Computed values

Compound & Space group & Functional & Remark & Enthalpy of mixing ΔH$_{mix}$ from the Pbcm end members PbO and BaO [meV atom⁻¹] \\
\hline
Ba3PbO4 & Amm2 & WC & doubtful: it includes the strain energy of another functional's geometry & -34.15 \\
BaPbO$_{2}$ & #26 & rev-vdW-DF2 & doubtful: the cell and its end members may not have kept one structure & -46.28 \\